{"compound": "CsOs2O6", "space_group": "Fd-3m", "method": "optB88-vdW", "Os spin moment [Bohr magnetons]": 0.00}
{"compound": "C14 Os₂Sc", "method": "SCAN", "Os spin moment [Bohr magnetons]": 0.00}
{"compound": "beta-pyrochlore Os₂RbO₆", "method": "r2SCAN+rVV10", "Os spin moment [Bohr magnetons]": 0.65}